First-principles data

When the first transition state in GaN etching by aqueous HF with H$_{3}$O⁺, modeled as Ga-N bond breaking in the Ga(OH)F(H$_{2}$O)-NHGa(OH)$_{2}$(H$_{2}$O) cluster (3 further explicit waters, etchant at 1 mol/L, its parts already together, a path on which the metal first binds the new group; at this point: Ga-F forms) is calculated with ωB97M-V/SMD//B3LYP-D4, the Wiberg bond order between the central Ga and the leaving N is 0.54, the charge of the central Ga in Knizia's intrinsic atomic orbital scheme is 1.37 e, the leaving N atom charge (IAO) is -0.94 e and the forming-bond Ga–F Wiberg index is 0.09.
We ran ωB97M-V/SMD//B3LYP-D4 on the 2nd TS of Ga-N scission in GaN wet etching (etchant HF, water solvent, cluster model GaCl$_{2}$(H$_{2}$O)-NHGa(OH)$_{2}$(H$_{2}$O)) (3 further explicit waters, etchant at 1 mol/L, a path on which the metal first binds the new group; at this point: Ga-N breaks) and found that its Wiberg bond order between the central Ga and the leaving N is 0.08, its charge of the central Ga in Knizia's intrinsic atomic orbital scheme is 1.09 e and its leaving N atom charge (IAO) is -0.98 e.